DFT results

compound, case, functional, remark, result
α-cristobalite SiO2(101) with 4.9 Q³ silanols/nm², "N atom (in C4H12NSi; bonded to 2 C and Si; accepting an H bond from O) of the adsorbed product of the step O-H* + SiH2(NEt2)2 → O-SiH2(NEt2)* + HNEt2, θ = 0.61 nm⁻²", PBEsol ΔSCF on r²SCAN+rVV10 geometries, not checked against measurements; the product may have lower forms, core-level N 1s binding-energy shift (relative to N bonded to 2 C and Si in gaseous SiH2(NEt2)2) 0.88 eV
"β-Si3N4(0001) (6.0 NH2/nm², 6.0 NH/nm²)", "N atom (in C2H10HfN3; bonded to 2 C and Hf; accepting an H bond from N) of the adsorbed product of the step N-Hf(NH2)(NMe2)2* + NH3 → N-Hf(NH2)2(NMe2)* + HNMe2 (earlier: Hf(NMe2)4 binds at N-H and loses NMe2 as HNMe2, then NH3 replaces the grafted group's NMe2 with NH2, releasing HNMe2), θ = 0.67 nm⁻²", HSE06 ΔSCF on r²SCAN+rVV10 geometries, not checked against measurements; the product may have lower forms, shift of the nitrogen 1s binding energy from that of nitrogen bonded to 2 C and one Hf in tetrakis(dimethylamino)hafnium vapour -1.74 eV